r2SCAN+rVV10 gives Ba2AlBiO6 in Fm-3m a formation energy of -2.58 eV per atom.
DFT-LDA predicts that C2Cl4N3P in Cmcm has a volume of 17.7 Å³ per atom.